First-principles data

TASK gives Ag replacing W in scheelite-type WBaO4 (1 in every 8 substituted) a net spin magnetization integrated over the cell of 3 μ_B. PET-OMat-S (machine-learned potential) gives a neutral Al-on-Pd antisite in AlPdSr2 (R3m) (28-atom supercell, elemental reference states) a defect formation energy of 1.48 eV. r2SCAN meta-GGA predicts that Se substituting for Bi in Rb2KAu3Bi2 (R-3m) (1 in 8) has a lattice constant a of 6.538 Å, a unit cell dimension c of 22.22 Å, a ⟨dNN⟩ (dopant site, 3-fold coordination) of 2.899 Å and a relative variation of the volume per atom of 0.682 %. HSE06 hybrid DFT gives PdFe2Ti3(110) surface (P4/mmm) (4.1 Å thick film) (remark: doubtful: it includes the strain energy of another functional's geometry) a surface energy per unit area of 2.42 J/m². HSE06 hybrid DFT predicts that Al3NiPt (P21/m) has a DOS near EF (about ±0.4 eV) of 0.172 states/eV per atom. rev-vdW-DF2 gives AgBa4Ge(001) surface (C2/c) (6.2 Å thick film) a DOS near EF (about ±0.2 eV) of 0.864 states/eV per atom. HISS+SOC predicts that Bi2Ca3NaH(100) surface (Immm) (6.9 Å thick film) has a work function of 3.39 eV. rev-vdW-DF2 predicts that InAuCuBi (P3m1) (remark: doubtful: it includes the strain energy of another functional's geometry) has a formation enthalpy of -0.02 eV/atom. r²SCAN+SOC gives Al replacing Ga (next to 6 Ga, 6 Pd and 1 Pt) in Ga4Pd3Pt (R3) (1 in every 16 substituted) a DOS near EF (about ±0.4 eV) of 0.248 states/eV per atom. LDA+SOC predicts that InRhZrMg(110) surface (F-43m) (7.0 Å thick film) has a work function of 4.04 eV. r²SCAN+rVV10 gives Ge replacing Ta in monoclinic TaBiBa2O6 (1 in every 4 substituted) (remark: doubtful: it includes the strain energy of another functional's geometry) a substitution energy of 6.28 eV. SevenNet-l3i5 (machine-learned potential) predicts that a neutral Hf vacancy defect in Ga2Co2Ir2FeHf (P-4m2) (32-atom supercell, elemental reference states) has a defect formation energy of 3.09 eV. TM gives SnAuCu(110) surface (F-43m) (6.4 Å thick film) (remark: doubtful) a DOS near EF (about ±0.2 eV) of 0.372 states/eV per atom. rSCAN gives BaHBr2 (P2/m) an electron band mass of 0.50 m_0. HSE06+D3(BJ) predicts that a sheet of Hf2VS3Se3 (Cm) (1 layer) has a magnetic moment of 0.11 μB/atom. r2SCAN meta-GGA gives ReSrBa2O6 (C2/m) a lattice constant a of 10.42 Å, a lattice parameter b of 6.014 Å and a unit cell dimension c of 6.117 Å. DFT (PBEsol) predicts that Al4Cu2Ir2Ru(100) surface (I-4m2) (8.1 Å thick film) has a DOS near EF (about ±0.2 eV) of 0.674 states/eV per atom. rVV10 gives Zr replacing Ti (site 1 of 2) in SnTi2NbS8 (C2) (1 in every 8 substituted) a DOS near EF (about ±0.4 eV) of 0.291 states/eV per atom. r2SCAN meta-GGA predicts that GaTi2C MAX phase(10-10) surface (P63/mmc) (7.9 Å thick film) has a work function of 3.94 eV. r²SCAN+rVV10 gives W replacing Cd in SnCdCu2Te4 (I-42m) (1 in every 4 substituted) (remark: doubtful: the moment doesn't fit the electron count, so bands are partly filled on this k-mesh) a net spin magnetization integrated over the cell of 1.256 μ_B and a maximum local spin moment of 0.820 μ_B. HSE06 hybrid DFT predicts that a neutral Ga vacancy defect in GaInSSe (Pmn21) (calculated in a cell of 32 atoms) has a theoretical widest DOS gap near the Fermi level EF of 0.901 eV and a theoretical HOMO-LUMO energy gap ΔEHL of 0.000 eV. r²SCAN+SOC predicts that GaZr2Y (Cmcm) has a DOS near EF (about ±0.2 eV) of 1.053 states/eV per atom. SCAN predicts that neutral interstitial O in MoBaSbO6 (P312) (calculated in a cell of 27 atoms) has a DOS near EF (about ±0.4 eV) of 0.105 states/eV per atom. r²SCANh predicts that Sr2CuSi2O7 (P-421m) has a theoretical HOMO-LUMO energy gap ΔEHL of 2.742 eV and a maximum local spin moment of 0.761 μ_B.